Computed values

ωB97M-V//ωB97X-D3(BJ) predicts that gaseous BH(AsH3) (name: (arsine)hydridoboron) (remark: not checked against measurements) has a vertical detachment energy of the rearranged negative ion of 0.72 eV.
r2SCAN-D4//ωB97X-D3(BJ) predicts that gaseous RuCl2(OH) (name: dichloro(hydroxo)ruthenium) (remark: not checked against measurements) has an anion VDE of 3.24 eV.
r2SCAN-D4//ωB97X-D3(BJ) predicts that gaseous CF3CN (name: trifluoroacetonitrile) (remark: not checked against measurements) has an anion VDE of 1.34 eV.
ωB97M-V//ωB97X-D3(BJ) predicts that gaseous IrCp(CNMe) (name: (cyclopentadienyl)(methyl isocyanide)iridium) (remark: not checked against measurements; spin-contaminated) has an anion VDE of 1.63 eV.
B2GP-PLYP-D3(BJ)//ωB97X-D3(BJ) predicts that gaseous Ti(OH) (name: hydroxotitanium) (remark: not checked against measurements) has an anion VDE of 0.78 eV.
B2GP-PLYP-D3(BJ)//ωB97X-D3(BJ) predicts that gaseous Fe(CO)4 (name: tetracarbonyliron) (remark: not checked against measurements; spin-contaminated) has an anion VDE of 2.46 eV.
ωB97M-V//ωB97X-D3(BJ) gives gaseous SH(NEt2) (name: (diethylamido)hydridosulfur) (remark: not checked against measurements; spin-contaminated) a vertical photodetachment energy of the anion (loosely associated fragments) of 2.65 eV.
r2SCAN-D4//ωB97X-D3(BJ) predicts that gaseous Hacac (name: acetylacetone (enol)) (remark: not checked against measurements; more diffuse functions might bind the anion more; the ion is at best metastable) has an anion VDE of 0.11 eV.
ωB97M-V//ωB97X-D3(BJ) gives gaseous TaOI (name: iodooxotantalum) (remark: not checked against measurements; probably a little low, as the bonds to iodine come out too short) an anion VDE of 2.05 eV.
B2GP-PLYP-D3(BJ)//ωB97X-D3(BJ) predicts that gaseous NiH (name: nickel monohydride) (remark: not checked against measurements; a ground state's spin is unsure; spin-contaminated; an electronic state is unsure) has an anion VDE of 0.65 eV.
ωB97M-V//ωB97X-D3(BJ) gives gaseous CuCp(CNMe) (name: (cyclopentadienyl)(methyl isocyanide)copper) (remark: not checked against measurements; the ion is at best metastable) an anion VDE of 1.06 eV.
r2SCAN-D4//ωB97X-D3(BJ) gives gaseous SiI(NMe2)3 (name: tris(dimethylamino)iodosilane) (remark: not checked against measurements; the ion is at best metastable) an anion VDE of 1.74 eV.